At the GGA-PBEsol level, intermetallic Al$_{5}$Sn$_{2}$ in C2/m, monoclinic shows a mean bond length between the Al site and its 12 nearest neighbours of 3.053 angstrom.
According to LDA, tantalum sulfide (TaS$_{2}$) in R$\bar{3}$m, rhombohedral (+2% uniaxial strain along [0001], other dimensions held) has an electronic DOS in a window of about ±0.2 eV centered on the Fermi energy of 0.539 states/eV per atom.
At the MACE-MPA-0 (machine-learned potential) level, BeCd$_{5}$S$_{4}$Te$_{2}$ in P3m1, trigonal (remark: without LO-TO splitting) shows a highest optical phonon frequency at Γ of 470 cm-1.
According to r²SCAN, intermetallic CoCu$_{7}$ in P$\bar{6}$m2, hexagonal has a total magnetic moment per atom of 0.26 μB/atom.
According to PET-OMat-S (machine-learned potential), intermetallic Pt$_{3}$Al$_{5}$ in C2/m, monoclinic has a compression modulus of 115 GPa.
According to r²SCAN, copper platinum cobalt oxide (CuPtCo$_{2}$O$_{4}$) in P2/m, monoclinic (remark: doubtful: two programs disagree under PBEsol) has an Im(ñ) at 589 nm of 2.001 and an Im(ñ) at 193 nm of 1.541.
At the LDA level, RbAgSiF$_{6}$ in P312, trigonal shows a formation enthalpy of -2.91 eV per atom.
According to PET-OMat-S (machine-learned potential), copper vanadium aluminum telluride (CuV$_{4}$AlTe$_{8}$) in P$\bar{4}$2m, tetragonal has a formation enthalpy of -0.07 eV per atom.